Calculated properties

| compound | system | theory | Hirshfeld (stockholder) charge of each Br atom [e] | Hirshfeld spin population ρ_spin of each Br |
|---|---|---|---|---|
| gaseous Br2⁺ | doublet, cation of: bromine | ωB97X-D3(BJ) | 0.50 | 0.50 |